DFT results

a shorted capacitor of tetragonal (P4mm) KNbO3 (001) between Pd(001) electrodes, 17 cation planes thick, ending in NbO2, fcc Pd strained to fit the film, abrupt single-domain model by r²SCAN+rVV10 (remark: not checked against measurements) => strain normal to the interface at the film's mid-thickness, taking bulk with the same in-plane lattice as zero -0.6 %, bulk value of the average out-of-plane cation–anion polar shift 0.14 Å
tetragonal-phase (P4mm) PbTiO$_3$(001) with SrO-terminated SrVO$_3$(001) top and bottom contacts shorted together, 17 cation planes thick, ending in TiO2, cubic perovskite SrVO3 strained to fit the film, abrupt single-domain model by r²SCAN+rVV10 (remark: not checked against measurements) => strain normal to the interface at the film's mid-thickness, taking bulk with the same in-plane lattice as zero -2.7 %, bulk value of the average out-of-plane cation–anion polar shift 0.41 Å
short-circuited V(001)/PbTiO$_3$(001)/V(001) capacitor with a tetragonal P4mm film, 17 cation planes thick, ending in PbO, bcc V strained to fit the film, abrupt single-domain model by r²SCAN+rVV10 (remark: not checked against measurements; the electrode is strained by up to 7.9%) => strain normal to the interface at the film's mid-thickness, taking bulk with the same in-plane lattice as zero 0.9 %
tetragonal-phase (P4mm) BaTiO$_3$(001) with RuO$_2$-terminated SrRuO$_3$(001) top and bottom contacts shorted together, 17 cation planes thick, ending in BaO, cubic perovskite SrRuO3 strained to fit the film, abrupt single-domain model, with Pb in place of all the outermost cations at its top interface, polarized away from the top interface by r²SCAN+rVV10 (remark: not checked against measurements) => strain normal to the interface at the film's mid-thickness, taking bulk with the same in-plane lattice as zero -0.8 %, bulk value of the average out-of-plane cation–anion polar shift 0.14 Å
short-circuited Fe(001)/BaTiO$_3$(001)/Fe(001) capacitor with a tetragonal P4mm film, 17 cation planes thick, ending in BaO, bcc Fe strained to fit the film, abrupt single-domain model by r²SCAN+rVV10 (remark: not checked against measurements) => strain normal to the interface at the film's mid-thickness, taking bulk with the same in-plane lattice as zero -0.7 %, bulk value of the average out-of-plane cation–anion polar shift 0.14 Å
tetragonal-phase (P4mm) PbTiO$_3$(001) with SrO-terminated SrNbO$_3$(001) top and bottom contacts shorted together, 17 cation planes thick, ending in TiO2, cubic perovskite SrNbO3 strained to fit the film, abrupt single-domain model by r²SCAN+rVV10 (remark: not checked against measurements) => strain normal to the interface at the film's mid-thickness, taking bulk with the same in-plane lattice as zero -1.8 %, bulk value of the average out-of-plane cation–anion polar shift 0.41 Å
a shorted capacitor of wurtzite Al0.67Sc0.33N (0001) between SrO-ended SrNbO3(001) electrodes, 8 cation planes thick, ordered alloy with zigzag chains of the rarer cation, cubic perovskite SrNbO3 strained to fit the film, abrupt single-domain model by r²SCAN+rVV10 (remark: not checked against measurements; an electrode reconstructed) => strain normal to the interface at the film's mid-thickness, taking bulk with the same in-plane lattice as zero -2.2 %
a shorted capacitor of tetragonal (P4mm) PbTiO3 (001) between SrO-ended SrRuO3(001) electrodes, 17 cation planes thick, ending in TiO2, at -1% biaxial strain, cubic perovskite SrRuO3 strained to fit the film, abrupt single-domain model by r²SCAN+rVV10 (remark: not checked against measurements) => strain normal to the interface at the film's mid-thickness, taking bulk with the same in-plane lattice as zero -5.3 %, bulk value of the average out-of-plane cation–anion polar shift 0.47 Å
a shorted capacitor of tetragonal (P4mm) BaTiO3 (001) between Ag(001) electrodes, 16 cation planes thick, ending in TiO2 below and BaO above, fcc Ag strained to fit the film, abrupt single-domain model, polarized toward the top interface, reached by spontaneous reversal from the opposite polarity by r²SCAN+rVV10 (remark: not checked against measurements) => strain normal to the interface at the film's mid-thickness, taking bulk with the same in-plane lattice as zero 0.0 %, bulk value of the average out-of-plane cation–anion polar shift 0.14 Å
short-circuited CoAl/PbTiO$_3$/CoAl (001) heterostructure with Co-terminated CoAl and with PbTiO$_3$ in the tetragonal P4mm phase, 17 cation planes thick, ending in PbO, CsCl-type CoAl strained to fit the film, abrupt single-domain model by r²SCAN+rVV10 (remark: not checked against measurements) => strain normal to the interface at the film's mid-thickness, taking bulk with the same in-plane lattice as zero -1.0 %, bulk value of the average out-of-plane cation–anion polar shift 0.41 Å
short-circuited NiAl/PbTiO$_3$/NiAl (001) heterostructure with Ni-terminated NiAl and with PbTiO$_3$ in the tetragonal P4mm phase, 17 cation planes thick, ending in TiO2, CsCl-type NiAl strained to fit the film, abrupt single-domain model by r²SCAN+rVV10 (remark: not checked against measurements) => strain normal to the interface at the film's mid-thickness, taking bulk with the same in-plane lattice as zero -2.3 %, bulk value of the average out-of-plane cation–anion polar shift 0.41 Å
short-circuited Pt(001)/KNbO$_3$(001)/Pt(001) capacitor with a tetragonal P4mm film, 17 cation planes thick, ending in NbO2, fcc Pt strained to fit the film, abrupt single-domain model by r²SCAN+rVV10 (remark: not checked against measurements) => strain normal to the interface at the film's mid-thickness, taking bulk with the same in-plane lattice as zero -0.6 %, bulk value of the average out-of-plane cation–anion polar shift 0.14 Å
short-circuited Au(001)/BaTiO$_3$(001)/Au(001) capacitor with a tetragonal P4mm film, 16 cation planes thick, ending in TiO2 below and BaO above, fcc Au strained to fit the film, abrupt single-domain model, polarized toward the top interface by r²SCAN+rVV10 (remark: not checked against measurements) => strain normal to the interface at the film's mid-thickness, taking bulk with the same in-plane lattice as zero 0.0 %, bulk value of the average out-of-plane cation–anion polar shift 0.14 Å
short-circuited IrAl/BaTiO$_3$/IrAl (001) heterostructure with Ir-terminated IrAl and with BaTiO$_3$ in the tetragonal P4mm phase, 17 cation planes thick, ending in BaO, CsCl-type IrAl strained to fit the film, abrupt single-domain model by r²SCAN+rVV10 (remark: not checked against measurements; the electrode is strained by up to 6.2%) => strain normal to the interface at the film's mid-thickness, taking bulk with the same in-plane lattice as zero 0.8 %
metal–ferroelectric–metal stack (P4mm BaTiO$_3$ (001) film, VN (001) electrodes, short-circuited), 17 cation planes thick, ending in TiO2, rock-salt VN strained to fit the film, abrupt single-domain model by r²SCAN+rVV10 (remark: not checked against measurements) => strain normal to the interface at the film's mid-thickness, taking bulk with the same in-plane lattice as zero -0.2 %, bulk value of the average out-of-plane cation–anion polar shift 0.14 Å
short-circuited RuAl/BaTiO$_3$/RuAl (001) heterostructure with Ru-terminated RuAl and with BaTiO$_3$ in the tetragonal P4mm phase, 16 cation planes thick, ending in TiO2 below and BaO above, CsCl-type RuAl strained to fit the film, abrupt single-domain model, polarized toward the top interface by r²SCAN+rVV10 (remark: not checked against measurements; the electrode is strained by up to 5.9%) => strain normal to the interface at the film's mid-thickness, taking bulk with the same in-plane lattice as zero -0.9 %
a shorted capacitor of wurtzite Al0.67Sc0.33N (0001) between Al(111) electrodes, 8 cation planes thick, ordered alloy with zigzag chains of the rarer cation, fcc Al strained to fit the film, abrupt single-domain model, with 1 N added for each outermost cation at its top interface, polarized toward the top interface by r²SCAN+rVV10 (remark: not checked against measurements; an electrode reconstructed) => strain normal to the interface at the film's mid-thickness, taking bulk with the same in-plane lattice as zero -0.5 %
short-circuited V(001)/BaTiO$_3$(001)/V(001) capacitor with a tetragonal P4mm film, 17 cation planes thick, ending in BaO, bcc V strained to fit the film, abrupt single-domain model, polarity named as it started by r²SCAN+rVV10 (remark: not checked against measurements; the electrode is strained by up to 5.9%; the film lost most of its polarization as it relaxed) => strain normal to the interface at the film's mid-thickness, taking bulk with the same in-plane lattice as zero -0.9 %
a shorted capacitor of tetragonal (P4mm) PbTiO3 (001) between Cu(001) electrodes, 17 cation planes thick, ending in PbO, fcc Cu strained to fit the film, abrupt single-domain model by r²SCAN+rVV10 (remark: not checked against measurements; the electrode is strained by up to 8.7%) => strain normal to the interface at the film's mid-thickness, taking bulk with the same in-plane lattice as zero -1.7 %